First-principles data

| Formula | Space group | Theory | Result | measured |
|---|---|---|---|---|
| LuAgSe2 | Pnma, No. 62 | r2SCAN meta-GGA | density 7.47 g cm⁻³; E_compound − E_competing phases 4 meV atom⁻¹; E_coh 4.42 eV/atom | LuAgSe2 (orthorhombic, AgErSe2 type, P212121): density = 7.64 g/cm³ (X-ray density) |
| CsTa16C8P4Se8 | P3m1 | r2SCAN meta-GGA | density 9.52 g cm⁻³; E_compound − E_competing phases 17 meV atom⁻¹; E_coh 6.92 eV/atom; D(EF) 0.27 per eV per atom | - |
| Mg16ReAs7N24 | Pm, No. 6 | r2SCANh | density 4.14 g cm⁻³ | - |
| Ti19C16O4 | P-3m1, No. 164 | r2SCAN meta-GGA | density 4.82 g cm⁻³; E_compound − E_competing phases 52 meV atom⁻¹; E_coh 7.04 eV/atom; D(EF) 0.19 per eV per atom | - |